Simulation summary

| Crystal | Symmetry | Theory | Result |
|---|---|---|---|
| Th6C3N2H | #12 | r2SCAN | DOS(EF) (with SOC) 0.41 per eV per atom |
| Y5PtIn4 | #123 | r2SCAN | DOS(EF) (with SOC) 0.53 per eV per atom |
| La2YPdPt2Sn3 | #38 | r2SCAN | DOS(EF) (with SOC) 0.33 per eV per atom |
| MgHfZn2 | #123 | r2SCAN | DOS(EF) (with SOC) 0.45 per eV per atom; cohesive energy including spin-orbit coupling 2.83 eV atom⁻¹ |
| LaCu2SnN | #63 | r2SCAN | DOS(EF) (with SOC) 0.26 per eV per atom |
| Ca3Pu2TaN6 | #12 | r2SCAN | DOS(EF) (with SOC) 0.35 per eV per atom |
| Y2Au4Zn | #12 | r2SCAN | DOS(EF) (with SOC) 0.44 per eV per atom |
| NiMnTaO6 | #102 | r2SCAN+U | DOS(EF) (with SOC) 0.05 per eV per atom |
| Sr3Ir4Zn4 | I-43m | r2SCAN | DOS(EF) (with SOC) 0.09 per eV per atom |
| CaAuInGa | #36 | r2SCAN | DOS(EF) (with SOC) 0.27 per eV per atom |
| Pd6Pt2Bi | #12 | r2SCAN | DOS(EF) (with SOC) 1.01 per eV per atom |
| Ba2Rh3PtSn4 | #115 | r2SCAN | DOS(EF) (with SOC) 0.71 per eV per atom |
| Ba8IrF2 | #12 | r2SCAN+rVV10 | DOS(EF) (with SOC) 0.71 per eV per atom |
| Ti3WRh2 | #123 | r2SCAN | DOS(EF) (with SOC) 0.61 per eV per atom; cohesive energy including spin-orbit coupling 5.93 eV atom⁻¹ |
| Hg4CdF12 | #139 | r2SCAN | DOS(EF) (with SOC) 0.31 per eV per atom |
| Sc2Hf3Al | #65 | r2SCAN | DOS(EF) (with SOC) 1.01 per eV per atom; cohesive energy including spin-orbit coupling 5.04 eV atom⁻¹ |